Computed values

Crystal; Symmetry; Method; Result
Ag1 Al5 Cu1 Pt1; P3m1; r2SCAN meta-GGA; "D_calc 6.628 g/cm³; mean nearest-neighbour (NN) spacing 2.543 Å; cell length a 4.298 Å; c 7.853 Å; ⟨dNN⟩ (Pt site, 11-fold coordination) 2.695 Å"
Co1 Ni1 Si4 Ta2; Pm; r2SCAN meta-GGA; "D_calc 9.493 g/cm³; mean nearest-neighbour (NN) spacing 2.393 Å; cell length a 4.935 Å; b lattice parameter 3.808 Å; c 6.000 Å; conventional-cell β 113.3 degrees"